First-principles data

vdW-DF2 run on atomic O adsorbed on clean Ni(111), coverage of 1.20 × 10¹⁴ cm⁻² finished: minimum O-Ni distance between adsorbate O and surface Ni = 1.86 angstrom
rev-vdW-DF2 run on CH3OH adsorbed on Ni-terminated δ-Ni2Si(100) (axes b < a < c) finished: nearest surface Ni distance from adsorbate O = 2.04 angstrom, d(C–H) in the adsorbate = 1.10 angstrom, d(C–O) in the adsorbate = 1.45 angstrom, d(O–H) in the adsorbate = 0.97 angstrom